Calculated properties

formula, space group, method, volume per atom [Å³ per atom]
orthorhombic Sc2OSe2, #72, r2SCAN, 18.2
Tl2SeS4, C2/m, r²SCAN+rVV10, 24.8